Computed values

Q: What does r2SCAN on HSE06 geometries give for interstitial Pt in wurtzite GaN (P63mc) (charge +3, spin 1/2, about C1 symmetry, nucleus: Ga with 4 N at 1.93 to 1.98 Å, 4.32 Å from the atom with the most spin) (remark: this charge is never the stable one; the isotropic part lacks core polarization; in a test radical the isotropic part was over 25% off the all-electron value)?
A: The isotropic ⁶⁹Ga hyperfine coupling a is 105 MHz and the axial ⁶⁹Ga hyperfine coupling b (A∥ = a + 2b) is 16.1 MHz.

Task: estimate the harmonic transition-state theory on r2SCAN+rVV10//rev-vdW-DF2 result for the reaction Rh(Cp)* + O* → Rh(cyclo[CCHCHCHCH])* + OH* on Rh(100) (remark: the same calculation in rev-vdW-DF2 missed its lab check on barriers).
Answer: log10 of the forward rate constant in s⁻¹ (200 °C, per site at unit coverages) -2.2, log10 of the forward rate constant in s⁻¹ (300 °C, per site at unit coverages) 0.2 and log10 of the forward rate constant in s⁻¹ (400 °C, per site at unit coverages) 2.0

Q: What does harmonic transition-state theory on optB88-vdW//rev-vdW-DF2 give for CH3CHCH2* dissociation to CH3CHCH* and H* on C54-phase TiSi2(131) with mixed Si/Ti termination (indexed with a < b < c) (remark: the same calculation in rev-vdW-DF2 missed its lab check on barriers)?
A: The log10 of the forward rate constant in s⁻¹ (200 °C) is 4.9, the log10 of the forward rate constant in s⁻¹ (300 °C) is 6.3, the log10 of the forward rate constant in s⁻¹ (400 °C) is 7.3, the log10 of the backward rate constant in s⁻¹ (300 °C, per site at unit coverages) is 4.7 and the log10 of the reaction probability per collision from the gas (300 °C) is -1.1.

Q: What does HSE06 hybrid DFT give for Zn on Dy's site in Dy2O3 (Ia-3) (on the 8a site with 6 O neighbours at a mean 2.28 Å, with the pure elements as reservoirs) (remark: a lower state may be missing; the guest's 4f shell is frozen; not checked against measurements)?
A: The formation energy with Fermi level in mid gap is 6.53 eV, the most stable charge with Fermi level in mid gap is -1 e and the formation energy with Fermi level at valence band top (charge -1) is 9.26 eV.

Q: What does RPBE give for P_Ir at the Σ3 (111)[1-10] STGB in CsCl-type IrAl (solute coverage of one atom per 0.62 nm²) (remark: not checked against measurements; the fracture surfaces are metastable)?
A: The Rice-Wang change in the work of separation per solute atom (negative if embrittling) (solute left where the cleavage finds it) is -1.73 eV.

Task: estimate the PBEsol ΔSCF on r2SCAN+rVV10 geometries result for a Cl atom (in Cl3Si; bonded to Si, and to Pt of the surface) of reacted SiHCl3 (split into Cl3Si (on Pt) and H (on Pt)) on uncovered (111) face of platinum (coverage = 0.94/nm2) (remark: its lab check passed, but had no case like this; other products may be lower).
Answer: core-level Cl 2p3/2 binding energy (from the Fermi level, calibrated to one measured line) 198.66 eV

Q: What does r2SCAN+rVV10 give for polar orthorhombic (Pca21) Hf0.5Zr0.5O2 with Mg on 6.25% of the cation sites and compensating vacancies on 3.12% of the O sites ((001) film at 0% biaxial strain, one quasi-random Hf15Zr15Mg2O62 cell, uniform polarization reversal through the tetragonal structure) (remark: not checked against measurements; the tetragonal structure is distorted)?
A: The switching barrier is 37.5 meV per formula unit, the energy of the reversed state relative to the start, with the dopants left in place is 6.8 meV per formula unit and the spontaneous polarization (half the charge switched along c) is 45.6 μC/cm².

Task: estimate the r2SCAN ΔSCF on HSE06 geometries result for an O atom (bonded to 1 Si at 1.64 Å and 1 Hf at 2.07 Å with an angle of 136°; 4.1 Å from the defect's centre; 0.9 Å into the amorphous HfO2 from the interface) at a Si dangling bond (backed by two Si and one O) with added OH (charge 0; 0.4 Å into the amorphous HfO2 from the interface) in a stack of HfO2 on Si(001) (remark: atoms' shifts narrowly missed their lab check; one small model of the interface).
Answer: core-level O 1s binding-energy shift (relative to the mean line inside the amorphous HfO2 without the defect) 0.41 eV

Task: estimate the DD-r2SCAN result for the vacancy-fluorine pair (V_O–F_O) in α-alumina (total spin moment of 1 μB in the +2 charge state and 0 μB in the +1 charge state) (remark: the pair isn't bound at some charges; such values missed their lab check).
Answer: emission width at 0 K (electron capture at charge +2) 0.77 eV and emission width at 0 K (hole capture at charge +1) 0.81 eV

Task: estimate the r2SCAN molecular dynamics result for the recoil ejection of SiF from the surface of OH/H-terminated Si(100)-(2×1) (one of each per dimer, all OH on the same side of the row) after replacement of 3.4 OH per nm² by F (individual trajectory after a 8.666 eV surface-normal kick toward the vacuum on SiF as a whole, linked to the slab by 3 Si–Si bonds, its Si located 1.51 Å below the uppermost atom, 1.18 nm² cell at 0 K).
Answer: largest displacement in the slab (as the SiF comes clear) 1.10 Å

Q: What does r2SCAN on HSE06 geometries give for the fluorine-boron pair (F_i–B_Ge) in zinc-blende SiGe (an ordered alloy, charge -1, spin 1/2, about Cs symmetry, nucleus: Si with 4 Ge at 2.35 to 2.40 Å, 2.35 Å from the atom with the most spin) (remark: this charge is never the stable one; probably depends on the cell's size)?
A: The net spin on the atom (in its Voronoi cell) is 0.037 electrons.

Q: What does r2SCAN molecular dynamics give for the recoil ejection of Hf from the surface of pristine (-111) facet of m-HfO2 (kick 25° from the outward normal at a random open azimuth to the Hf atom with 6 Hf-O bonds to the surface, 0.91 Å below the highest atom, 1.31 nm² cell at 0 K, single trajectory after a 28.91 eV recoil) (remark: may be off, as the trajectory didn't conserve energy well)?
A: The gain in potential energy (at 11.1 fs) is 2.35 eV, the gain in potential energy (at 21.53 fs) is 5.48 eV, the gain in potential energy (at 32.93 fs) is 7.35 eV, the gain in potential energy (at 44.68 fs) is 8.74 eV, the gain in potential energy (at 59.83 fs) is 10.66 eV and the gain in potential energy (at 74.12 fs) is 13.12 eV.

Q: What does r2SCAN molecular dynamics give for the recoil ejection of CuI from the surface of clean Cu(111) + 1.5 I/nm² (collective kick of the CuI unit (shared ligands in) along the surface normal, outward, 9 Cu–Cu and 2 I–Cu bonds to the surface, Cu at −2.22 Å relative to the highest atom, 0.66 nm² cell, 0 K, one 5.343 eV trajectory)?
A: The force pulling the CuI back (at 23.72 fs) is 1.61 eV/Å, the force pulling the CuI back (at 48.87 fs) is 1.64 eV/Å, the force pulling the CuI back (at 75.71 fs) is 1.71 eV/Å, the force pulling the CuI back (at 105.79 fs) is 1.60 eV/Å, the force pulling the CuI back (at 141.14 fs) is 1.32 eV/Å and the force pulling the CuI back (at 188.97 fs) is 1.01 eV/Å.

Task: estimate the r2SCAN meta-GGA result for an O atom (bonded to 1 In, 1 Ga and 2 Zn; 3.19 Å from the defect) at an O vacancy holding one H (charge +1; as H on metal; the missing O was bonded to 2 In and 1 Ga; nearest metals In at 2.1 Å, In at 2.3 Å, Ga at 2.7 Å, Zn at 3.0 Å and Ga at 3.2 Å) in a-InGaZnO (In:Ga:Zn = 2:1:3) (remark: such values missed their lab check; a learned potential made the glass; includes a lasting rearrangement of the glass).
Answer: quadrupole coupling C_Q of ¹⁷O 1.59 MHz and field-gradient asymmetry η 0.59

Task: estimate the r2SCAN+rVV10 result for the reaction Si-N + HCl → Si-Cl + H-N of one molecule with one Si-N bond in hydrogenated a-SiCN containing 21 atom % H (Si46N32C26H28 supercell) (at one 1.71 Å bond picked for a low transition state and as typical, with the attacked Si bonded to 1 H and 3 N, and the leaving N to 1 H and 2 Si at angles of 92° and 131° to the bond, before the molecule comes) (remark: the glass is a bond-switching model).
Answer: Bader charge of the attacked Si 2.97 e and Bader charge of the leaving N -2.02 e

Task: estimate the harmonic transition-state theory on optB88-vdW//rev-vdW-DF2 result for the reaction CH* → C* + H* on Si-terminated tetragonal WSi2(112) precovered with 12.1 O per nm² (slab cell with a surface area of 1.24 nm²) (remark: the same calculation in rev-vdW-DF2 missed its lab check on clean surfaces' barriers; the surface itself rearranges; the layer rearranges into a higher form than its reference, and a lower one may exist; may include a further rebuilding of the surface).
Answer: log10 of the forward rate constant in s⁻¹ (200 °C) 4.3, log10 of the forward rate constant in s⁻¹ (300 °C) 5.9, log10 of the forward rate constant in s⁻¹ (400 °C) 7.0 and log10 of the backward rate constant in s⁻¹ (300 °C, per site at unit coverages) 10.9